- ordered Mg$_{0.5}$Cd$_{0.5}$SiP$_{2}$ (I-4, no. 82): DFT-PBEsol minimum optical phonon frequency ω$_{min}$ at the Γ point (imaginary modes negative) 82.50 1/cm, mean electronic dielectric constant ε$_{∞}$ 9.947, orientationally averaged refractive index in the long-wavelength limit 3.154